Calculated properties

PBEsol run on LiMoC2 (space group R-3m) finished: formation energy from the elements = 0.58 eV per atom
PBE run on Pb2SnTiO6 (space group Amm2) finished: formation energy from the elements = -1.85 eV per atom